First-principles data

compound & case & method & remark & result \\
\hline
Si(111) slab with I surface coverage of 2.6 atoms per square nanometre, built from the bare (2×2) surface with adatoms and rest atoms & 1.53 nm² supercell & rev-vdW-DF2//r²SCAN+rVV10 & a rebuilt layer, which a real surface needn't reach; r2SCAN+rVV10 missed its lab check on level shifts & surface-modification-induced change in vacuum level relative to the electrostatic potential at the slab center 0.18 eV \\
zincblende GaAs & P interstitial, q = -1, without phonon-carrier scattering & HSE06 (partly with r²SCAN force constants) + T-matrix and Boltzmann transport & the same calculation in r2SCAN missed its lab check on dopants that give free carriers; the defect's scattering is probably a little low; from a small supercell, whose images affect the defect strongly & κ$_{lat}$(300 K) at a defect concentration of 1×10¹⁷ cm⁻³ 46.1 W/mK; phonon thermal conductivity at 300 K and a defect density of 1 × 10¹⁸ cm⁻³ 44.9 W/mK; lattice thermal conductivity at 300 K for a defect concentration of 1 × 10¹⁹ cm⁻³ 37.6 W/mK; phonon thermal conductivity at 300 K and a defect density of 1 × 10²⁰ cm⁻³ 20.2 W/mK; phonon thermal conductivity at 300 K and a defect density of 1 × 10²¹ cm⁻³ 7.07 W/mK \\